Simulation summary

Within DFT-r2SCAN, hexagonal Mg2Th is found to have a density of states at the Fermi energy of 0.79 per eV per atom.